Computed values

crystal	symmetry	system	theory	result
Ba2Ti5O9	P4/mmm	neutral O vacancy (site 1 of 4), 32-atom cell	DFT-r2SCAN	electronic DOS in a window of about ±0.4 eV centered on the Fermi energy 0.436 states/eV per atom
orthorhombic ISY	Pmmn	two-dimensional crystal, 1-layer-thick film	rVV10	valence band maximum below the vacuum level 6.7 eV
tetragonal intermetallic NiCu2Zn3(110) slab	P4/mmm	slab thickness = 7.6 Å	DFT-r2SCAN	mean NN distance 2.486 angstrom; film thickness (nucleus to nucleus) 5.735 angstrom; shortest nearest-neighbor distance 2.405 angstrom
tetragonal ZnGa2Se4 (zinc gallium selenide)	P-42m	As_Se defect, substitution level 1/16	DFT-HSE06	lattice parameter a 5.474 angstrom; lattice parameter c 5.701 angstrom; average distance from the dopant site to its 3 nearest neighbors 2.444 angstrom; relative change in volume per atom 0.605 %